DFT results

| Formula | Space group | Case | Method | Surface energy γ [J m⁻²] |
|---|---|---|---|---|
| orthorhombic Mn2Fe3 | Fmmm | (010) slab, 7.8 Å film | MACE-MPA-0 (machine-learned potential) | 2.53 |